Simulation summary

formula  symmetry  case  method  calculated largest gap near EF [eV]  calculated occupied-unoccupied gap [eV]
Ge2Bi2Te5  P1, No. 1  neutral point defect V_Bi (site 3 of 4), supercell of 36 atoms  HSE06 hybrid DFT  0.586  0.000